We ran PET-MAD-S 1.6 (machine-learned potential) on Si_Bi in Hf₃Zr₃ZnBi₂ in P31m, trigonal (substituted fraction x = 1/12) and found that its substitution energy is -0.8 eV.

We ran vdW-DF2 on P substituting for Te in Mo3S3Se2Te in P3m1 (1 in 4) and found that its substitution energy is -0.2 eV.